Calculated properties

HSE06 gives CuTaO3 (space group C2/m, No. 12) a D_calc of 6.876 g/cm³, a mean NN distance of 1.849 Å, a unit-cell edge length a of 9.567 Å, a b-axis length of 8.562 Å, a c-axis length of 6.904 Å and a lattice angle β of the conventional cell of 87.78 deg.
r2SCAN predicts that IrPtCu6 (space group P4/mmm) has a D_calc of 12.90 g/cm³, a mean NN distance of 2.588 Å, a unit-cell edge length a of 3.673 Å, a c-axis length of 7.333 Å and a Pt-site bond length averaged over the 12 nearest neighbours of 2.602 Å.